bare Mo(110) versus amorphous SiO2 with 4.1 OH per nm², initial uptake of Mo(CO)6 after the inhibitor 1,3-dimethylimidazol-2-ylidene (100 Pa; a full layer wherever it stays), precursor at 10 Pa by transition-state theory on optB88-vdW//r2SCAN+rVV10 (no better than guessing on published processes) (remark: r2SCAN+rVV10 missed its lab check on sticking probabilities; first steps on ideal surfaces, not a film's selectivity; one patch of a glass that a learned potential made; the slab has a lower form; this approach missed its lab check on selectivity; uptake on Mo(110) may be too high; uptake on SiO2 may be too high) → log10 of the uptake selectivity for Mo(110) over SiO2 (ratio of rates) at 150 °C -8.9, log10 of the uptake selectivity for Mo(110) over SiO2 (ratio of rates) at 250 °C -7.8, log10 of the uptake selectivity for Mo(110) over SiO2 (ratio of rates) at 350 °C -7.1